DFT results

1T-HfS₂ in P3̄m1, +1.5% uniaxial strain along [11-20], other dimensions held; HSE06+D3(BJ); calculated smallest direct gap 2.761 eV